Computed values

- reaction Ir(EtCp)(chd)* + O* → Ir(chd)* + cyclo[C(CH2CH3)(O)CHCHCHCH]* on Ir(111) precovered with 7.4 O per nm², 1.61 nm² cell, chd: 1,3-cyclohexadiene: RPBE//rev-vdW-DF2 (remark: includes a transfer of charge that depends on the cell, and is probably overstated; an adsorbed state may be short-lived; the path may rise further; only an estimate, as no saddle converged) activation energy E_a (reference: reactants adsorbed separately) 2.29 eV